Simulation summary

Formula; Case; Functional; Remark; log_10 of the 25 °C dilute-gas permeability through that cell, expressed in mol s⁻¹ m⁻¹ Pa⁻¹; log_10 of the 200 °C dilute-gas permeability through that cell, expressed in mol s⁻¹ m⁻¹ Pa⁻¹; log_10 of the 400 °C dilute-gas permeability through that cell, expressed in mol s⁻¹ m⁻¹ Pa⁻¹
organosilicate glass (SiCOH) with two methyl groups to three Si (modelled as Si27C18O45H54); one NH3 molecule, at one cell's bottleneck, centred 1.9 Å from the nearest atom of the undisturbed glass, closest contact H to H 2.11 Å; transition-state theory on r2SCAN+rVV10; "not checked against measurements; the glass is a bond-switching model; what the saddle joins is unconfirmed; the barrier is only a lower bound for its path; a lower path may be missing; uncertain by an order of magnitude or more; a real film may be far more permeable"; -15.2; -15.1; -15.0